Simulation summary

HSE06 on r2SCAN geometries predicts that a Ga atom (bonded to 4 O; 3.89 Å from the defect) at an O vacancy (charge +2; the missing O was bonded to 1 In, 1 Ga and 1 Zn; nearest metals Zn at 1.7 Å, Ga at 1.9 Å, In at 2.3 Å, Ga at 3.5 Å and Ga at 3.8 Å) in amorphous oxide with a metal composition of In:Ga:Zn = 2:3:1 (remark: such values missed their lab check; a learned potential made the glass) has a ⁷¹Ga quadrupole coupling constant (C_Q) of 16.0 MHz.

rev-vdW-DF2 predicts that Cl loss from adsorbed AlCl₃ to give AlCl₂* and Cl* on the Al/Ni termination of NiAl(110) after preadsorption of 3.2 PF₃/nm² (0.94 nm² cell) has an Al–Cl distance in the transition state, breaking bond of 3.05 angstrom, a ν‡ (magnitude of the imaginary frequency, fixed slab) of 60 1/cm, a net charge on the adsorbate at the saddle point (Bader partitioning) of -0.24 e and a ZPE correction to the forward barrier of -0.02 eV.

r2SCAN with semicore states predicts that the 12 Zn atoms in non-crystalline In-Zn oxide of metal composition In:Zn = 5:1 (defect-free, quenched sample 7) (remark: such values missed their lab check; a learned potential made the glass) has an average absolute nuclear quadrupole coupling constant C_Q of ⁶⁷Zn across all sites of 22.0 MHz, an average absolute ⁶⁷Zn NQCC (C_Q) across the 8 sites bonded to 4 O atoms of 22.6 MHz and an average absolute ⁶⁷Zn NQCC (C_Q) across the 4 sites bonded to 5 O atoms of 20.8 MHz.

rev-vdW-DF2 predicts that OH on the Ir(211) surface at a hexafluoroacetylacetonate precoverage of 1.6 nm⁻² (1.82 nm² cell, hfac: hexafluoroacetylacetonate) has a shortest O-Ir distance (adsorbate O, surface Ir) of 2.10 angstrom and an O-H bond length of the adsorbed species of 0.98 angstrom.

r2SCAN+rVV10 predicts that the reaction O-H* + WCl5 → O-WCl4* + HCl (first ligand exchange) on hydroxylated monoclinic HfO2(-111), with 2.3 terminal OH and 2.3 bridging OH per nm² (1.31 nm² cell) (remark: this method missed its lab check on barriers; a higher saddle may lie on the way; other bonds change too) has an energy barrier measured from the adsorbed state of 1.52 eV.

PBEsol at r2SCAN's lattice predicts that an O dopant on an As site (O_As) in Al1 As1 (charge +1, C3v symmetry, local vibrational mode: the highest of 5, 2-fold degenerate) (remark: the structure may be metastable in r2SCAN) has a harmonic vibrational frequency (64-site supercell, single k-point) of 452 1/cm.

r2SCAN on HSE06 geometries predicts that the La-Y pair (La_Al–Y_Al) in alpha-Al₂O₃ (charge +1, spin 1/2, about C1 symmetry, nucleus: Y with 10 O at 2.02 to 3.06 Å, part of the defect, 2.51 Å from the atom with the most spin) has an integrated spin magnetization in the atom's Voronoi volume of -0.006 electrons.

r2SCAN with HSE06 band edges predicts that an interstitial Fe atom (Feᵢ) in Al7 B1 N8 (Cm) (an ordered alloy, in the growth that favours it most, with chemical potentials relative to the elements of 0 eV for Fe) (remark: a lower state may be missing; an unsure finite-size correction; not checked against measurements) has a formation energy in the +3 charge state with the Fermi level at the valence band maximum of -1.72 eV.

harmonic transition-state theory on RPBE//rev-vdW-DF2 predicts that the reaction MoCp(CO)2(NO)* → MoCp(CO)(NO)* + CO* on Mo(110) precovered with 9.1 CO per nm² (1.75 nm² cell) (remark: the barrier may be too high, as the path starts above the reactants' lowest state; any barrier to entering the layer is left out; may be too fast, as any rise to the separated fragments isn't counted) has a common logarithm of the reaction probability per surface collision from the gas phase at 300 °C, layer blocking not included of -10.8.

HSE06 on r2SCAN+rVV10 geometries gives wurtzite AlN with Sr on 12.5% of the cation sites and Si on 12.5% of the cation sites (stress-free, one quasi-random Al36Sr6Si6N48 cell, lowest unconstrained path found for polarization reversal in 48 formula units) a calculated band gap (at the transition state) of 3.46 eV.

HSE06-D3(BJ)//r2SCAN+rVV10 predicts that a neutral Sn atom on Ge's site in clean strained Ge(001)-(2×1), ε∥ = −3.0% (1.20 nm² cell) (remark: r2SCAN+rVV10 missed its lab check; includes a rearrangement of the surface) has an E_seg(9→3), site below a dimer row, negative = favourable of -0.10 eV and an energy of the atom in the fourth layer under a dimer row relative to the ninth layer of 0.10 eV.

DFT (r2SCAN) predicts that Si2 Ti1 (Cmcm) (C49 structure, axes a < c < b, in shear on (001) along [100], other stresses relaxed) (remark: past the first instability in r2SCAN) has a stiffness of the softest long-wavelength acoustic mode at a shear strain of 17.5% of -128.3 GPa.

rev-vdW-DF2 predicts that an ordered monolayer of the carboxylic acid C13H10O2 (R-COOH → RCOO* + H*, R = biphenyl-4-yl, H* on a surface anion) on pristine (101̄0) surface of wurtzite ZnO (3.98 molecules per nm², 2 per cell) (remark: not checked against measurements) has a grafting energy per molecule from the vapour onto the ungrafted surface (favourable when negative) of -2.70 eV and a grafting energy per unit area from the vapour onto the ungrafted surface (negative = favourable) of -10.7 eV/nm².

DFT (r2SCAN) gives an Zn atom dissolved interstitially in amorphous TiB₂ (relaxed from the largest voids, mean over sites) (remark: a learned potential made the glass) a Bader partial charge of zinc at the transition state of the lowest-activation-energy hop of 0.13 e, a Bader volume of Zn at the saddle point of the lowest-barrier hop of 12.3 Å3, a magnetic moment of Zn at the easiest hop's saddle of 0 μ_B and a shortest interatomic distance to Zn at the saddle point of the minimum-barrier jump of 2.04 angstrom.

LAK on r2SCAN geometries gives an O atom (bonded to 3 In and 1 Zn; 3.05 Å from the defect) at an O vacancy holding one H (charge -1; as H on metal; the missing O was bonded to 4 In; nearest metals In at 2.0 Å, In at 2.2 Å, In at 2.3 Å, In at 2.6 Å and Zn at 3.5 Å) in non-crystalline In-Zn oxide of metal composition In:Zn = 2:1 (remark: such values missed their lab check; a learned potential made the glass; it may ionize in a larger cell; metals trap two of the electrons, and in HSE06 such forms are almost never as stable as charge +1; the sign means little, as η is near 1) an electric quadrupole coupling constant C_Q of the O-17 nucleus of 1.57 MHz.

rev-vdW-DF2 gives the surface reaction Al(C₂H₅)Cl* → Al(C₂H₅)* + Cl* over θ-CuAl₂(101) (Al/Cu termination) (remark: this method missed its lab check; the surface itself rearranges) an activation energy from the adsorbed reactant of 0.25 eV.

PBE0-D3(BJ) on r2SCAN+rVV10 geometries predicts that the reaction Si-O + HF → Si-F + H-O of one molecule with one Si-O bond in amorphous Na2Si2O5 (at one 1.57 Å bond picked for a low transition state, with the attacked Si bonded to 4 O, and the leaving O to 1 Si and 3 Na at angles of 94°, 99° and 127° to the bond) (remark: a learned potential made the glass) has a calculated band gap at Γ of the host cell before the molecule is added of 6.00 eV and a calculated Eg (supercell, Γ, pre-reaction complex) of 6.00 eV.

ωB97X-D3(BJ) gives InCl₃ + GeH₄ → InHCl₂ + GeH₃Cl (gas-phase ligand exchange) a molar activation entropy from infinitely separated reactants along the singlet reaction path at 1 bar and 298 K of -130.9 J/(mol K) and a ΔZPVE from the separated reactants to the singlet TS of 3.1 kJ/mol.

CCSD(T)//ωB97X-D3(BJ) predicts that Al(CH₃)₂Cl + BCl₃ → Al(CH₃)Cl₂ + BCl₂CH₃ (gas-phase ligand exchange) (remark: not checked against measurements) has a molar reaction enthalpy ΔrH at T = 298 K of -98.4 kJ/mol.

binary-encounter-Bethe (BEB) theory on G0W0 levels//ωB97X-D3(BJ) predicts that gaseous Ir(Me-amd)(cod) (name: (1,5-cyclooctadiene)(N,N'-dimethylacetamidinato)iridium) (remark: not checked against measurements) has an electron-impact total ionization cross section (TICS) at 50 eV of 46.3 Å², an electron-impact total ionization cross section (TICS) at 70 eV of 48.1 Å², an electron-impact total ionization cross section (TICS) at 100 eV of 46.3 Å², an electron-impact total ionization cross section (TICS) at 200 eV of 36.3 Å², an electron-impact total ionization cross section (TICS) at 500 eV of 21.1 Å² and an electron-impact total ionization cross section (TICS) at 1000 eV of 12.7 Å².

DFT (r2SCAN) gives a Zn atom (neighbours O at 1.93, 2.00 and 2.01 Å; H at 1.59 Å; nearest metal Zn at 2.74 Å; 1.59 Å from the defect) at an O vacancy holding one H (charge -1; as H on metal; the missing O was bonded to 1 Ga and 3 Zn; nearest metals Ga at 1.7 Å, Zn at 1.9 Å, Zn at 2.1 Å, Zn at 2.3 Å and Ga at 3.5 Å) in non-crystalline Ga-Zn oxide of metal composition Ga:Zn = 1:2 (remark: such values missed their lab check; a learned potential made the glass; metals trap two of the electrons, and in HSE06 such forms are almost never as stable as charge +1) a ⁶⁷Zn quadrupole coupling C_Q (eQV_zz/h) of -11.7 MHz and an asymmetry ηQ of the quadrupole coupling tensor of 0.43.

rev-vdW-DF2//r2SCAN+rVV10 gives ClF3 adsorbed on hydroxylated bixbyite Y2O3(111), with 3.1 bridging OH per nm² (coverage 0.52 per nm², intact) (remark: not checked against measurements; at best metastable, as a reacted form is lower in r2SCAN+rVV10) an E_ads (negative for stable adsorption) of -2.32 eV.

DD-PBE0 on HSE06 geometries predicts that the Mg-W pair (Mg_Hf–W_Hf) in Hf1 O4 Zr1 (Pc) (polar orthorhombic phase, Hf and Zr in alternate (001) planes, charge -2, spin 1, about C1 symmetry, nucleus: Zr with 7 O at 2.03 to 2.26 Å, 3.4 Å from the atom with the most spin) (remark: not checked against measurements) has a CQ(⁹¹Zr) of -19.7 MHz.

rev-vdW-DF2 gives the reaction CoCp(CO)2* → Co(cyclo[CCHCHCHCH])(CO)2* + H* on Co/Si-terminated CoSi(100) precovered with 5.1 I per nm² (1.56 nm² cell) (remark: the barrier may be too high, as the path starts above the reactants' lowest state) a C–H distance in the transition state, breaking bond of 1.51 angstrom, a ν‡ (magnitude of the imaginary frequency, fixed slab) of 617 1/cm, a net charge on the adsorbate at the saddle point (Bader partitioning) of -0.42 e and a ZPE correction to the forward barrier of -0.17 eV.